Computed values

[PBEsol+D3(BJ)-ATM] In2PAs (P-4m2) (remark: without LO-TO splitting): maximum zone-center phonon frequency (no LO-TO splitting) = 308 cm⁻¹
[r²SCAN] tetragonal LaCa (No. 123) (remark: without LO-TO splitting): maximum zone-center phonon frequency (no LO-TO splitting) = 151 cm⁻¹
[PET-MAD-S 1.6 (machine-learned potential)] monoclinic Hf2Ti3Mo3N8 (No. 6) (remark: without LO-TO splitting): maximum zone-center phonon frequency (no LO-TO splitting) = 667 cm⁻¹
[GGA-PBEsol] tetragonal Sr2TiSnO6 (No. 87), +1.6% uniaxial strain along [100] (remark: without LO-TO splitting): maximum zone-center phonon frequency (no LO-TO splitting) = 780 cm⁻¹